r2SCAN+rVV10 run on orthorhombic Ru2Ge3 finished: formation energy from the elements = -0.35 eV atom⁻¹
DFT (PBEsol) run on NaLuHg2O4 in C2/m finished: formation energy from the elements = -1.63 eV atom⁻¹